1. zinc-blende CdTe (space group F-43m), +3.6% biaxial strain in the (001) plane, other dimensions held: PBE hole effective mass mh* harmonically averaged over directions 0.089 mₑ, strain energy per atom 20.41 meV/atom, ⟨σ∥⟩ (tension positive) 2.309 GPa; vs lab value: unstrained CdTe (F-43m): hole mass = 0.63 m_e
2. Ba3Zn2Cd (space group P-3m1): PBEsol average DOS within approximately ±0.4 eV of the Fermi level 0.825 states/eV per atom, mixing enthalpy with respect to Pm3̄m BaCd and Pm3̄m BaZn 6.184 meV/atom, GH 16.03 GPa, polycrystalline Young's modulus (Hill) 39.58 GPa, highest Γ-point phonon frequency of the simulation cell 101.1 cm-1, Poisson's ratio from the Hill-averaged bulk and shear moduli 0.234